compound & system & functional & maximum attractive force on the departing NH$_{2}$ [eV/Å] & vertical displacement of NH$_{2}$ at maximum force [angstrom] & emission angle θ with respect to the surface normal as the NH$_{2}$ comes clear [°] & surface-parallel component of the NH$_{2}$ translational energy at escape [eV] & rovibrational kinetic energy of NH$_{2}$ as it clears the surface [eV] & kinetic energy in the slab upon escape of the NH$_{2}$ species [eV] \\
\hline
β-Si$_{3}$N$_{4}$(0001) with NH$_{2}$ and NH coverages of 6.0 and 6.0 nm⁻² & recoil ejection of NH2 from the surface, single trajectory, recoil energy 5.573 eV, whole NH$_{2}$ group kicked along the outward surface normal, 1 N–Si bond to the surface, group's N atom 0.86 Å below the topmost atom, 1.50 nm² cell, 0 K & r2SCAN molecular dynamics & 3.94 & 0.590 & 42 & 0.18 & 0.05 & 0.33 \\